{"compound": "TiSiC2", "space_group": "P63mc", "method": "GGA-PBE", "remark": "doubtful: it includes the strain energy of another functional's geometry", "formation energy [eV per atom]": -0.11}
{"compound": "Ti3MoSi8", "space_group": "No. 10", "method": "optB86b-vdW", "remark": "doubtful: it includes the strain energy of another functional's geometry", "formation energy [eV per atom]": -0.40}
{"compound": "MnFe2", "space_group": "No. 164", "method": "MACE-MPA-0 (machine-learned potential)", "formation energy [eV per atom]": 0.06}
{"compound": "TaCr5N6", "space_group": "No. 12", "method": "DFT-LDA", "formation energy [eV per atom]": -0.98}
{"compound": "SnCdO2", "space_group": "No. 99", "method": "DFT-LDA", "formation energy [eV per atom]": -1.06}
{"compound": "SnGe2O6", "space_group": "No. 21", "method": "r²SCAN", "remark": "doubtful: it includes the strain energy of another functional's geometry", "formation energy [eV per atom]": -1.58}
{"compound": "cubic perovskite potassium lead tribromide", "method": "SCAN", "formation energy [eV per atom]": -1.41}
{"compound": "In2Ga2Al3Sb7", "space_group": "No. 119", "method": "GGA-PBEsol", "formation energy [eV per atom]": -0.09}